Computed values

L12 Ni3In, tungsten on the indium site, site fraction 1/8; DFT (LDA); electronic density of states near the Fermi level (within about 0.4 eV) 1.138 states/eV per atom; total spin magnetic moment of the cell 0.002 Bohr magnetons; highest spin magnetic moment among all atomic sites 0.000 Bohr magnetons
orthorhombic ordered YGa0.75Al0.25 (space group Pmm2, No. 25), neutral gallium vacancy defect (site 3 of 3), cell size N_atoms = 32; DFT-r2SCAN; electronic density of states near the Fermi level (within about 0.4 eV) 0.782 states/eV per atom
monoclinic BaCu4P2 (space group C2/m, No. 12), selenium on the phosphorus site, site fraction 1/10; HISS; electronic density of states near the Fermi level (within about 0.4 eV) 0.207 states/eV per atom
Sc2PBi (space group R-3m); optB88-vdW; electronic density of states near the Fermi level (within about 0.4 eV) 0.382 states/eV per atom